Crystal  Space group  Method  ΔEf [eV/atom]
Sc2N  R-3m, no. 166  DFT (r2SCAN)  -1.40